formula  space group  case  functional  remark  hole mass (harmonic mean over directions) [m_e]
GeSi<sub>9</sub>  I-4m2  -  PBE  -  0.208
HfZrO<sub>4</sub>  P-4m2  uniaxially strained by -0.8% along [110]  PBE  doubtful  1.270
ScBiFe2O6  R3  -  PBEsol  doubtful  1.630
Si2GeO6  C222  -0.8% biaxial strain in the (001) plane  PBE  doubtful  2.801